r2SCAN+U gives tetragonal Sr2TaVO6 [#87] a gap slope with pressure of -13.5 meV/GPa, a computed gap slope with log volume of 2.34 eV, a computed least direct gap slope with log volume of 1.78 eV, a log moment slope with log volume of 0.30 and a hydrostatic bulk modulus of 173 GPa.